First-principles data

NiRu₂Ir₂ (C2/c) by r2SCAN => magnetisation 0.14 T, spin polarisation at Fermi level -2 %
Ti2SnC MAX phase (P63/mmc) by r2SCAN => mean Bader basin volume (Ti) 9.9 Å³, mean Bader basin volume (Sn) 25.9 Å³, mean Bader basin volume (C) 13.9 Å³
AgZn₂MnS₄ (I4̄2m) by r2SCAN => nearest neighbours (Zn–S) 2.33 Å, nearest neighbours (Mn–S) 2.34 Å, nearest neighbours (Ag–S) 2.50 Å
Zr4InBiN2 (P-6m2) by r2SCAN => elastic constant (C11) 163 GPa, elastic constant (C12) 106 GPa, elastic constant (C13) 124 GPa, elastic constant (C33) 193 GPa, elastic constant (C44) 76.6 GPa
Sc₂Ni₉Al (P4/mmm) by r2SCAN => permittivity at 633 nm (ε1) -5.5, permittivity at 633 nm (ε2) 34
HoTe₂O₅Cl (P1̄) by r2SCAN+rVV10 shifted to the HSE06 gap => refractive index at long wavelengths 2.10, electronic permittivity 4.41, refractive index at 589 nm 2.17, birefringence at long wavelengths 0.131, birefringence at 589 nm 0.157, Abbe number 22
NbAuIn₂ (P4/mmm) by r2SCAN => resistivity times mean free path along worst axis 22.5 ×10⁻¹⁶ Ω m²
CsV₂OS₂ (P4/mmm) by r2SCAN => absorption of a small sphere in water (400 to 700 nm) 6.5 μm²/μm³, absorption of a small sphere in water (700 to 1350 nm) 0.36 μm²/μm³
SrCa₆Sn₃N₂ (Cmmm) by r2SCAN => colour CIELAB (L*) 69, colour CIELAB (a*) -2, colour CIELAB (b*) 0.00, colour CIELAB (C*) 2
Sc₂IrGa₃ (Fmmm) by r2SCAN => nearest neighbours (Ir–Ga) 2.47 Å, nearest neighbours (Sc–Ir) 2.86 Å, nearest neighbours (Sc–Ga) 2.94 Å
C₁₈H₁₀N₂SSe (Pmn2₁) by r2SCAN+rVV10 => formation energy 0.09 eV per atom
Nb₄Ru₅Ir (P1̄) by r2SCAN => volume 15.4 Å³ per atom
V₂CoB₂ (P4/mbm) by r2SCAN => Curie temperature 356 K, mean field temperature 413 K, Curie Weiss temperature 291 K, magnon bandwidth 456 meV
Ca₆Pd₅ (Immm) by r2SCAN => resistivity times mean free path along worst axis 25.7 ×10⁻¹⁶ Ω m²
NaIn₃Cl₄ (Pmn2₁) by r2SCAN+rVV10 => nearest neighbours (Na–Cl) 2.67 Å, nearest neighbours (In–Cl) 2.69 Å
Zr₂Ir₅Sn (Pbam) by r2SCAN => resistivity times mean free path along worst axis 56.4 ×10⁻¹⁶ Ω m²
SrAgScTe3 (C2/m) by r2SCAN+rVV10 shifted to the HSE06 gap => refractive index at long wavelengths 3.01, electronic permittivity 9.05, refractive index at 589 nm 3.77, birefringence at long wavelengths 0.082, birefringence at 589 nm 0.172, onset of direct absorption at 1 per μm 1.54 eV
YCo₃Al₂ (P6/mmm) by r2SCAN => resistivity times mean free path along worst axis 30.8 ×10⁻¹⁶ Ω m²
Na₃Y₃NpTe₈ (R3̄m) by r2SCAN+rVV10 => formation energy -1.46 eV per atom
(NH₄)₂FeCl₅·H₂O (Pnma) by r2SCAN+U+rVV10 => formation energy -0.85 eV per atom
Cs₂Rb₃AtO₆ (C2/m) by r2SCAN => field gradient Vzz (Cs) -15.6 ×10²¹ V/m², field gradient's asymmetry (Cs) 0.72, quadrupole coupling size (Cs) 1.29 MHz, highest NQR line (Cs) 0.261 MHz, field gradient Vzz (At) -0.64 ×10²¹ V/m², field gradient's asymmetry (At) 0.03
Ir₂Zn₂B (Cmcm) by r2SCAN => states at the Fermi level per eV per atom of its element (Ir 5d) 0.37, states at the Fermi level per eV per atom of its element (Zn 3d) 0.011, states at the Fermi level per eV per atom of its element (B 2p) 0.12
CoFeP₂O₇ (P1) by r2SCAN+U => mean Bader charge (Co) 1.50 e, mean Bader charge (Fe) 1.55 e, mean Bader charge (P) 3.90 e, mean Bader charge (O) -1.55 e
Ca₃Ni₄Cu₄ (I4̄3m) by r2SCAN => states at the Fermi level per eV per atom of its element (Ca 3d) 0.088, states at the Fermi level per eV per atom of its element (Ni 3d) 0.23, states at the Fermi level per eV per atom of its element (Cu 3d) 0.045